Simulation summary

At the RPBE//rev-vdW-DF2 level, CH3CHCH2* on Al/Ru-terminated RuAl(110) (remark: the same calculation in rev-vdW-DF2 missed its lab check) shows a ΔE_ads (negative for stable adsorption) of -0.47 eV and a reaction energy of formation from gaseous CH4 and gaseous H2 of 2.57 eV.

At the PBEsol on r²SCAN geometries level, Ca on Ti's site in TiSi2 (space group Fddd) (rich limits set by the pure elements or spontaneous vacancies, ignoring other compounds) (remark: not checked against measurements) shows a dissolution energy of Ca from bulk Ca (Ti-rich) of 3.57 eV and a dissolution energy of Ca from bulk Ca (Si-rich) of 1.56 eV.

At the HSE level, a titanium–chlorine defect pair (Ti_{Si}–Cl_{C}) in 4H-silicon carbide (space group P6_3mc, hexagonal) (4H polytype, charge -1, spin 1, on the quasi-cubic site of C and the quasi-cubic site of Si, about Cs symmetry, nucleus: C with 4 Si at 1.87 to 1.89 Å, 4.04 Å from the atom with the most spin, mean of 2 alike) shows a ¹³C hyperfine A-tensor eigenvalue closest to zero of 7.05 MHz, an intermediate-magnitude principal value of the ¹³C hyperfine tensor of 7.31 MHz, an A(¹³C) principal value (largest in magnitude) of 8.54 MHz and a core-polarization contribution to the ¹³C isotropic hyperfine coupling constant of -0.16 MHz.

At the ωB97X-D3(BJ) level, Ru(CH3)Cl3 + Al(CH3)3 → Ru(CH3)2Cl2 + Al(CH3)2Cl (gas-phase ligand exchange) (remark: a ground state's spin is unsure) shows a S(products) − S(reactants) at 298 K and 1 bar of 17.3 J/(mol K) and a ΣZPE(products) − ΣZPE(reactants) of 4.8 kJ mol⁻¹.

According to TASK on r²SCAN geometries, Si3Ge (P-4m2) doped with boron to 3.8×10²⁰ cm⁻³ (1.04% of the silicon sites) (ordered alloy, periodic neutral dopants, site beside 4 Si, r2SCAN lattice of the undoped material, site symmetry -42m, SOC not included) (remark: the same calculation in HSE06 missed its lab check; another form is close in energy, and other methods may prefer it) has an optical effective mass of the undoped host at the same hole concentration in the rigid-band approximation of 0.295 mₑ and a ħω_p (unscreened, undoped host in the RBA, equal hole density) of 1.33 eV.

At the PBE0-D3(BJ) on r²SCAN+rVV10 geometries level, the reaction Ge-S + H2S → Ge-SH + H-S of one molecule with one Ge-S bond in glassy GeS2 (for one 2.15 Å Ge–S bond chosen for its low-energy transition state, attacked Ge coordinated by 3 S, leaving S by 2 Ge, Ge–S–Ge angle 105°) (remark: a learned potential made the glass) shows a theoretical band gap Eg at Γ of the pristine host (no molecule present) of 2.79 eV and a theoretical supercell band gap at Γ with the unreacted molecule nearby of 3.06 eV.

At the r²SCAN on r²SCAN+rVV10 geometries level, a surface Hf atom (bonded to 7 O; 1.5 Å below the adsorbate-free surface's top heavy atom) beside reacted Ta(NtBu)(NEt2)3 (turned into C16H40N4Ta (with H from the slab, on O)) on hydroxylated monoclinic HfO2(-111), with 2.3 terminal OH and 2.3 bridging OH per nm² (coverage 0.57 per nm²) (remark: other products may be lower) shows a ground-state q_Bader(Hf) of 2.67 e and a Bader charge on Hf in the core-hole state, including the charge of the hole of 2.81 e.

At the r²SCAN+rVV10 with HSE06 band edges level, substitutional vanadium on the bismuth site in rhombohedral bismuth selenide (remark: spin-orbit coupling matters here, and is left out; less sure for a partly filled d or f shell; this method missed its lab check) shows an acceptor ionization energy (−/0) of 0.62 eV and a (−/0) defect level below the bottom of the conduction band of 0.19 eV.

At the r²SCAN-D4//ωB97X-D3(BJ) level, the gas-phase dissociative ionization e⁻ + Cr(CO)5(PF3) → Cr(CO)4(PF3)⁺ + CO + 2 e⁻ (remark: not checked against measurements; the double hybrid and the other functionals disagree; a ground state's spin is unsure) shows a thermochemical threshold at 0 K of 10.31 eV.

According to rev-vdW-DF2, Rh(CF3C(O)CC(CF3)O)(CO)2(ads) → Rh(CO)2(ads) + CF3C(O)CC(CF3)O(ads) on Rh(211) (remark: this method puts whole depositions too far uphill) has a ΔE_rxn (species adsorbed separately) of -0.02 eV.

According to r²SCAN+rVV10, a SnS2-supported HfSSe layer (Se-Hf-S upward) in AbC AcB registry (atomic planes listed from the bottom, A/B/C for anions, layers strained to share one in-plane unit cell) (remark: not checked against measurements) has an interlayer spacing d (between the facing atomic planes) of 3.166 Å, a ΔV (top vacuum − bottom vacuum) of 110.7 mV, an interlayer shear mode (SM) frequency for rigid layers of 14.0 cm^-1, a rigid-layer breathing mode frequency of 30.0 cm^-1 and an electron transfer between the layers (positive when the upper layer gains electrons) of -2.35 ×10¹² cm⁻².

According to HSE06//r²SCAN+rVV10, Si(100) slab with N surface coverage of 3.4 atoms per square nanometre, built from the bare p(2×2) surface with buckled dimers (lateral cell area of 1.18 nm²) (remark: a rebuilt layer, which a real surface needn't reach; r2SCAN+rVV10 missed its lab check on level shifts) has a change in the vacuum level from the unmodified surface, with potentials aligned deep in the slab of -0.16 eV.